Relaxed structures from a DFT study of W on Si's site at the perfect 60° dislocation in Si (Fd-3m)

They can include metastable forms and reference structures, such as a clean host or a free molecule. Learned potentials proposed many of the starting structures, and made any amorphous part.

The defect in the dipole's cell (Si575W, charge +1, net moment 1 μB), relaxed in r2SCAN:
576
Lattice="18.2425 -18.9558 -1.0481 21.6862 18.9558 0.6063 0 0 15.3992" pbc="T T T"
Si 23.831 -0.408 -0.2
Si 17.63 -2.762 -0.065
Si 19.815 -16.204 0.014
Si 22.103 -15.405 0.025
Si 20.056 -6.718 0.048
Si 22.27 -5.921 0.045
Si 15.48 -3.597 0.005
Si 22.116 -3.553 -0.039
Si 24.335 -2.743 -0.021
Si 15.472 -15.432 0.071
Si 15.635 -13.081 0.138
Si 22.273 -13.035 0.072
Si 24.548 -12.272 0.111
Si 17.843 -12.25 0.09
Si 17.894 -9.889 0.107
Si 24.597 -9.876 0.106
Si 20.106 -9.083 0.081
Si 13.504 -6.828 0.146
Si 26.85 -6.648 0.115
Si 15.646 -5.949 0.087
Si 29.114 -3.306 0.113
Si 11.297 -3.179 0.144
Si 13.548 -9.145 0.178
Si 26.853 -9.076 0.163
Si 29.101 -5.761 0.175
Si 11.348 -9.873 0.347
Si 10.889 -0.93 0.331
Si 31.531 -2.61 0.369
Si 32.118 -0.266 0.437
Si 9.13 -6.146 0.482
Si 38.774 -0.426 0.519
Si 34.432 0.413 0.527
Si 6.915 -6.789 0.601
Si 9.142 -3.859 0.588
Si 34.935 2.738 0.734
Si 4.986 -2.749 0.756
Si 30.817 3.883 0.921
Si 33.042 6.779 0.891
Si 5.426 -0.413 0.972
Si 7.703 0.308 1.04
Si 1.129 0.409 0.978
Si 30.825 6.162 1.034
Si 8.398 2.617 1.133
Si 28.606 9.858 1.135
Si 10.842 3.287 1.339
Si 10.842 5.741 1.293
Si 26.473 6.755 1.286
Si 13.089 9.057 1.311
Si 26.419 9.094 1.276
Si 24.302 13.062 1.346
Si 28.688 3.155 1.375
Si 17.679 5.911 1.426
Si 24.317 5.91 1.361
Si 13.096 6.631 1.355
Si 19.891 6.707 1.421
Si 19.838 9.071 1.395
Si 15.343 9.863 1.372
Si 22.05 9.872 1.367
Si 22.096 12.232 1.393
Si 15.389 12.26 1.373
Si 17.662 13.022 1.414
Si 24.454 15.415 1.42
Si 29.254 0.848 1.492
Si 15.625 2.723 1.489
Si 22.318 2.741 1.522
Si 17.833 3.545 1.506
Si 24.481 3.552 1.453
Si 17.822 15.391 1.466
Si 20.109 16.186 1.479
Si 13.976 -0.459 1.671
Si 20.545 -0.417 1.711
Si 27.261 -0.332 1.721
Si 16.115 0.387 1.657
Si 22.727 0.405 1.721
Si 18.76 -3.567 1.876
Si 25.56 -3.498 1.939
Si 14.379 -2.808 1.925
Si 20.946 -2.762 1.864
Si 16.51 -16.24 1.975
Si 18.75 -15.402 1.95
Si 18.928 -13.041 2.004
Si 21.168 -12.239 1.998
Si 21.223 -9.87 2.006
Si 16.805 -9.093 2.039
Si 23.462 -9.08 2.021
Si 16.744 -6.74 2.012
Si 23.428 -6.698 1.982
Si 18.929 -5.927 1.966
Si 25.666 -5.886 2.018
Si 12.365 -3.904 2.047
Si 27.823 -2.644 1.989
Si 14.595 -12.251 2.075
Si 14.621 -9.916 2.099
Si 27.977 -9.923 2.108
Si 30.233 -6.621 2.13
Si 12.439 -6.186 2.124
Si 32.52 -5.877 2.248
Si 10.242 -9.158 2.309
Si 32.642 -3.489 2.289
Si 10.233 -6.858 2.369
Si 34.983 -2.76 2.355
Si 35.462 -0.425 2.441
Si 31.367 0.717 2.448
Si 5.866 -5.967 2.548
Si 8.122 -2.954 2.548
Si 37.742 0.38 2.459
Si 5.935 -3.639 2.648
Si 33.993 3.639 2.689
Si 10.842 -0.896 2.776
Si 31.788 2.991 2.796
Si 34.078 5.964 2.789
Si 2.176 -0.401 2.903
Si 4.467 0.403 2.939
Si 8.562 -0.671 2.961
Si 4.949 2.74 2.996
Si 29.721 6.847 2.993
Si 29.7 9.146 3.044
Si 7.297 3.462 3.06
Si 7.42 5.854 3.092
Si 27.568 6.028 3.218
Si 9.71 6.596 3.195
Si 11.965 9.9 3.217
Si 25.322 9.908 3.199
Si 25.351 12.242 3.246
Si 12.15 2.623 3.319
Si 14.288 5.875 3.301
Si 21.015 5.914 3.347
Si 16.522 6.691 3.338
Si 23.205 6.712 3.292
Si 16.483 9.071 3.305
Si 23.145 9.069 3.278
Si 18.721 9.859 3.32
Si 18.772 12.228 3.335
Si 21.012 13.026 3.328
Si 18.999 2.746 3.448
Si 25.551 2.776 3.404
Si 14.397 3.492 3.378
Si 21.184 3.556 3.432
Si 27.632 3.696 3.383
Si 21.183 15.387 3.392
Si 23.427 16.217 3.372
Si 12.69 0.304 3.499
Si 17.226 -0.424 3.621
Si 19.392 0.4 3.609
Si 26.106 0.476 3.637
Si 23.937 -0.404 3.659
Si 15.492 -3.6 3.85
Si 22.114 -3.558 3.809
Si 17.639 -2.767 3.791
Si 24.332 -2.749 3.83
Si 19.816 -16.202 3.863
Si 15.475 -15.431 3.916
Si 22.1 -15.398 3.873
Si 22.271 -13.032 3.921
Si 17.849 -12.252 3.941
Si 20.106 -9.086 3.93
Si 20.055 -6.72 3.895
Si 15.646 -5.954 3.942
Si 22.269 -5.925 3.894
Si 11.221 -2.996 3.857
Si 15.64 -13.076 3.981
Si 24.545 -12.27 3.958
Si 17.895 -9.89 3.957
Si 24.595 -9.876 3.955
Si 26.852 -9.08 4.013
Si 26.846 -6.654 3.969
Si 29.099 -5.775 4.031
Si 29.101 -3.326 3.985
Si 13.552 -9.177 4.057
Si 13.517 -6.867 4.051
Si 11.345 -9.896 4.202
Si 31.524 -2.66 4.214
Si 9.139 -6.094 4.321
Si 6.923 -6.748 4.447
Si 9.135 -3.796 4.413
Si 38.783 -0.433 4.374
Si 32.145 -0.344 4.352
Si 34.451 0.404 4.382
Si 5.009 -2.751 4.622
Si 34.934 2.738 4.585
Si 33.027 6.753 4.746
Si 1.116 0.413 4.822
Si 30.807 3.801 4.794
Si 5.521 -0.424 4.864
Si 30.812 6.098 4.874
Si 7.869 0.287 4.978
Si 8.429 2.623 4.995
Si 28.601 9.901 4.987
Si 10.848 5.745 5.148
Si 26.43 6.85 5.102
Si 26.4 9.162 5.111
Si 10.857 3.295 5.198
Si 24.302 5.937 5.219
Si 13.1 6.633 5.207
Si 13.091 9.059 5.162
Si 19.838 9.072 5.245
Si 15.347 9.859 5.224
Si 22.053 9.871 5.213
Si 22.098 12.234 5.242
Si 15.393 12.252 5.228
Si 24.309 13.054 5.198
Si 15.615 2.724 5.334
Si 28.727 2.979 5.326
Si 24.446 3.583 5.313
Si 17.677 5.909 5.275
Si 19.891 6.707 5.27
Si 17.666 13.015 5.265
Si 17.83 15.381 5.32
Si 24.467 15.412 5.279
Si 20.111 16.181 5.329
Si 22.301 2.748 5.371
Si 17.83 3.541 5.354
Si 13.845 -0.502 5.493
Si 20.556 -0.417 5.541
Si 16.012 0.376 5.489
Si 22.722 0.406 5.528
Si 27.264 -0.33 5.642
Si 18.764 -3.572 5.729
Si 20.947 -2.764 5.712
Si 16.515 -16.237 5.823
Si 18.755 -15.406 5.802
Si 23.42 -6.708 5.834
Si 18.935 -5.931 5.817
Si 12.293 -3.734 5.81
Si 25.545 -3.514 5.79
Si 14.381 -2.81 5.762
Si 27.793 -2.649 5.847
Si 18.93 -13.044 5.857
Si 14.603 -12.272 5.929
Si 21.169 -12.243 5.851
Si 21.22 -9.875 5.857
Si 16.807 -9.094 5.889
Si 23.458 -9.088 5.872
Si 16.751 -6.74 5.862
Si 12.391 -6.059 5.94
Si 25.655 -5.897 5.872
Si 14.636 -9.946 5.958
Si 27.976 -9.922 5.959
Si 30.234 -6.623 5.986
Si 10.246 -9.138 6.148
Si 32.522 -5.883 6.101
Si 32.646 -3.496 6.148
Si 10.225 -6.836 6.207
Si 34.988 -2.765 6.206
Si 35.479 -0.431 6.302
Si 37.755 0.38 6.314
Si 31.375 0.659 6.302
Si 5.881 -5.953 6.408
Si 8.184 -2.95 6.422
Si 29.092 0.883 6.403
Si 5.979 -3.624 6.514
Si 34.007 3.631 6.551
Si 34.083 5.956 6.638
Si 2.143 -0.399 6.741
Si 31.82 2.946 6.655
Si 4.419 0.413 6.754
Si 4.942 2.743 6.84
Si 29.712 6.861 6.816
Si 8.764 -0.725 6.918
Si 7.293 3.476 6.902
Si 7.417 5.862 6.938
Si 29.706 9.16 6.876
Si 27.507 6.182 7.032
Si 9.708 6.6 7.044
Si 27.569 3.902 7.116
Si 23.197 6.73 7.147
Si 23.143 9.084 7.133
Si 11.966 9.899 7.069
Si 25.325 9.914 7.067
Si 25.362 12.25 7.106
Si 12.155 2.592 7.178
Si 25.565 2.788 7.229
Si 14.398 3.482 7.232
Si 14.287 5.868 7.153
Si 21.014 5.915 7.199
Si 16.522 6.688 7.191
Si 16.482 9.07 7.16
Si 18.721 9.858 7.173
Si 18.768 12.228 7.191
Si 21.009 13.023 7.181
Si 21.172 15.385 7.247
Si 23.411 16.215 7.217
Si 18.994 2.746 7.299
Si 21.176 3.556 7.283
Si 17.22 -0.421 7.435
Si 12.755 0.278 7.423
Si 19.395 0.398 7.436
Si 23.822 -0.407 7.495
Si 25.96 0.436 7.459
Si 17.63 -2.762 7.634
Si 19.812 -16.207 7.722
Si 22.101 -15.408 7.729
Si 20.051 -6.725 7.749
Si 22.263 -5.929 7.745
Si 15.48 -3.597 7.704
Si 22.107 -3.564 7.659
Si 24.315 -2.743 7.675
Si 15.49 -15.436 7.773
Si 15.642 -13.084 7.839
Si 22.272 -13.039 7.775
Si 17.847 -12.252 7.792
Si 24.547 -12.275 7.812
Si 17.893 -9.892 7.808
Si 24.595 -9.88 7.808
Si 20.104 -9.088 7.782
Si 13.504 -6.829 7.845
Si 26.844 -6.655 7.819
Si 15.646 -5.949 7.786
Si 29.096 -3.314 7.832
Si 11.299 -3.175 7.843
Si 13.547 -9.146 7.876
Si 26.851 -9.08 7.865
Si 29.097 -5.767 7.883
Si 11.348 -9.874 8.043
Si 10.891 -0.927 8.03
Si 31.531 -2.643 8.065
Si 9.13 -6.138 8.182
Si 32.206 -0.337 8.22
Si 6.915 -6.777 8.302
Si 9.144 -3.853 8.288
Si 38.76 -0.426 8.256
Si 34.482 0.393 8.253
Si 34.962 2.725 8.432
Si 4.985 -2.748 8.458
Si 30.795 3.856 8.603
Si 33.035 6.777 8.582
Si 5.424 -0.412 8.673
Si 7.702 0.308 8.74
Si 1.12 0.406 8.696
Si 30.82 6.139 8.695
Si 8.397 2.617 8.834
Si 28.598 9.874 8.836
Si 29.032 0.936 8.852
Si 28.636 3.186 9.02
Si 10.843 3.287 9.039
Si 10.843 5.74 8.994
Si 26.424 6.84 8.992
Si 13.091 9.055 9.013
Si 26.396 9.152 8.989
Si 24.303 13.06 9.047
Si 24.45 3.586 9.137
Si 17.681 5.911 9.127
Si 24.293 5.938 9.069
Si 13.098 6.63 9.056
Si 19.893 6.709 9.121
Si 19.839 9.072 9.097
Si 15.345 9.863 9.079
Si 22.051 9.874 9.068
Si 22.096 12.234 9.095
Si 15.389 12.261 9.089
Si 17.663 13.022 9.123
Si 24.453 15.413 9.121
Si 15.627 2.724 9.19
Si 22.304 2.747 9.221
Si 17.836 3.546 9.208
Si 17.82 15.392 9.188
Si 20.106 16.185 9.189
Si 13.979 -0.458 9.371
Si 20.528 -0.418 9.407
Si 27.177 -0.305 9.405
Si 16.12 0.387 9.357
Si 22.698 0.405 9.401
Si 18.758 -3.571 9.576
Si 25.544 -3.502 9.632
Si 14.38 -2.807 9.625
Si 20.942 -2.763 9.561
Si 16.499 -16.243 9.691
Si 18.742 -15.406 9.658
Si 18.924 -13.045 9.709
Si 21.165 -12.243 9.7
Si 21.219 -9.874 9.707
Si 16.8 -9.098 9.738
Si 23.458 -9.085 9.722
Si 16.741 -6.745 9.712
Si 23.421 -6.704 9.682
Si 18.925 -5.93 9.666
Si 25.655 -5.888 9.718
Si 12.366 -3.903 9.747
Si 27.785 -2.615 9.685
Si 14.583 -12.261 9.77
Si 14.616 -9.925 9.797
Si 27.976 -9.924 9.809
Si 30.23 -6.626 9.833
Si 12.44 -6.185 9.823
Si 10.244 -9.156 10.004
Si 32.511 -5.865 9.962
Si 32.614 -3.469 10.021
Si 31.121 0.7 10.031
Si 10.234 -6.857 10.067
Si 34.959 -2.752 10.071
Si 8.124 -2.951 10.248
Si 35.394 -0.411 10.223
Si 37.7 0.382 10.199
Si 5.866 -5.964 10.252
Si 5.937 -3.637 10.35
Si 31.788 2.92 10.434
Si 33.981 3.612 10.368
Si 10.844 -0.896 10.475
Si 34.067 5.942 10.472
Si 2.179 -0.403 10.611
Si 4.469 0.402 10.644
Si 8.565 -0.669 10.661
Si 4.949 2.739 10.699
Si 29.724 6.842 10.661
Si 29.704 9.143 10.731
Si 7.297 3.462 10.762
Si 7.42 5.853 10.793
Si 27.545 6.1 10.891
Si 9.71 6.595 10.896
Si 11.965 9.897 10.917
Si 25.314 9.927 10.921
Si 12.151 2.622 11.019
Si 27.605 3.789 11.021
Si 14.289 5.873 11.002
Si 16.524 6.69 11.04
Si 23.197 6.725 11.001
Si 16.484 9.07 11.01
Si 23.141 9.079 10.987
Si 18.723 9.858 11.023
Si 18.773 12.226 11.041
Si 25.348 12.255 10.96
Si 21.014 13.025 11.033
Si 25.551 2.789 11.064
Si 14.399 3.491 11.079
Si 21.185 3.559 11.135
Si 21.012 5.916 11.053
Si 21.184 15.386 11.099
Si 23.428 16.213 11.077
Si 12.692 0.304 11.199
Si 19.001 2.746 11.155
Si 17.227 -0.425 11.326
Si 23.895 -0.399 11.34
Si 19.393 0.399 11.314
Si 26.047 0.473 11.305
Si 22.112 -3.557 11.507
Si 17.639 -2.768 11.492
Si 24.326 -2.738 11.525
Si 19.815 -16.202 11.567
Si 15.439 -15.438 11.621
Si 22.098 -15.398 11.575
Si 22.27 -13.032 11.622
Si 17.835 -12.257 11.641
Si 20.102 -9.088 11.63
Si 20.053 -6.722 11.595
Si 15.643 -5.959 11.642
Si 22.266 -5.924 11.593
Si 15.491 -3.603 11.551
Si 11.221 -2.997 11.556
Si 15.622 -13.083 11.681
Si 24.544 -12.27 11.659
Si 17.889 -9.895 11.657
Si 24.593 -9.877 11.655
Si 26.848 -9.079 11.713
Si 13.514 -6.874 11.75
Si 26.839 -6.654 11.666
Si 29.087 -5.776 11.725
Si 29.082 -3.331 11.665
Si 13.545 -9.186 11.755
Si 11.339 -9.911 11.894
Si 31.457 -2.595 11.923
Si 9.14 -6.096 12.02
Si 6.926 -6.755 12.146
Si 9.136 -3.797 12.112
Si 38.778 -0.431 12.085
Si 31.781 -0.208 12.128
Si 34.234 0.431 12.12
Si 5.012 -2.751 12.324
Si 34.886 2.73 12.291
Si 30.851 3.759 12.433
Si 33.02 6.733 12.431
Si 1.114 0.414 12.527
Si 30.807 6.065 12.532
Si 5.529 -0.426 12.564
Si 7.875 0.287 12.678
Si 8.431 2.623 12.695
Si 28.609 9.891 12.681
Si 28.779 2.85 12.794
Si 10.849 5.745 12.848
Si 26.436 6.846 12.804
Si 26.406 9.164 12.827
Si 10.857 3.295 12.898
Si 24.306 5.939 12.923
Si 13.1 6.633 12.907
Si 13.091 9.057 12.862
Si 19.838 9.069 12.949
Si 15.344 9.862 12.926
Si 22.051 9.872 12.921
Si 22.099 12.233 12.948
Si 15.39 12.257 12.931
Si 24.309 13.057 12.91
Si 15.614 2.722 13.037
Si 24.471 3.584 12.985
Si 17.676 5.906 12.979
Si 19.89 6.704 12.975
Si 17.663 13.018 12.968
Si 17.821 15.385 13.025
Si 24.471 15.412 12.985
Si 20.106 16.182 13.031
Si 22.316 2.756 13.075
Si 17.83 3.539 13.057
Si 13.845 -0.504 13.194
Si 27.304 -0.275 13.208
Si 16.012 0.375 13.192
Si 22.726 0.415 13.225
Si 20.56 -0.415 13.253
Si 18.765 -3.572 13.43
Si 20.95 -2.762 13.412
Si 16.497 -16.236 13.521
Si 18.743 -15.404 13.5
Si 21.166 -12.24 13.55
Si 23.427 -6.695 13.532
Si 18.933 -5.931 13.516
Si 12.292 -3.737 13.51
Si 25.563 -3.478 13.482
Si 14.38 -2.812 13.462
Si 27.814 -2.597 13.523
Si 18.925 -13.043 13.555
Si 14.58 -12.284 13.629
Si 21.222 -9.87 13.556
Si 16.8 -9.1 13.589
Si 23.462 -9.079 13.572
Si 16.749 -6.744 13.563
Si 12.391 -6.063 13.639
Si 25.664 -5.873 13.57
Si 14.626 -9.955 13.658
Si 27.976 -9.92 13.657
Si 30.232 -6.62 13.678
Si 10.251 -9.147 13.845
Si 32.513 -5.86 13.795
Si 32.619 -3.463 13.833
Si 10.224 -6.843 13.905
Si 34.967 -2.748 13.899
Si 35.41 -0.406 13.971
Si 37.715 0.386 14.001
Si 5.883 -5.96 14.107
Si 8.185 -2.952 14.122
Si 5.981 -3.629 14.214
Si 30.794 0.76 14.168
Si 33.942 3.606 14.253
Si 34.055 5.935 14.337
Si 2.156 -0.398 14.435
Si 31.738 2.92 14.373
Si 4.428 0.414 14.45
Si 4.947 2.745 14.539
Si 29.771 6.841 14.502
Si 8.764 -0.728 14.619
Si 7.296 3.477 14.601
Si 7.418 5.864 14.638
Si 29.711 9.147 14.571
W 28.314 1.422 14.714
Si 27.582 6.14 14.69
Si 9.709 6.602 14.743
Si 27.607 3.829 14.832
Si 23.147 9.077 14.837
Si 11.965 9.902 14.766
Si 25.331 9.902 14.779
Si 25.366 12.242 14.814
Si 12.153 2.591 14.878
Si 25.575 2.764 14.908
Si 14.395 3.481 14.932
Si 14.285 5.866 14.853
Si 21.018 5.912 14.903
Si 16.519 6.686 14.89
Si 23.205 6.722 14.852
Si 16.481 9.067 14.857
Si 18.718 9.856 14.872
Si 18.769 12.224 14.888
Si 21.008 13.022 14.88
Si 21.176 15.383 14.942
Si 23.413 16.219 14.917
Si 19 2.745 15.002
Si 21.185 3.553 14.986
Si 17.222 -0.421 15.139
Si 12.752 0.276 15.123
Si 19.399 0.399 15.144
Si 26.014 0.36 15.124
